We ran HSE06 on r²SCAN geometries on a Ga atom (bonded to 4 O; 2.95 Å from the defect) at an O vacancy holding two H (charge 0; as two H on metals; the missing O was bonded to 1 In, 1 Ga and 1 Zn; nearest metals Ga at 2.0 Å, Zn at 2.2 Å, In at 2.2 Å, Ga at 3.0 Å and Zn at 3.7 Å) in underdense amorphous InGaZnO₄ of density 4.75 g/cm³ (remark: such values missed their lab check; a learned potential made the glass) and found that its quadrupole interaction constant C_Q of the ⁷¹Ga nucleus is -12.8 MHz.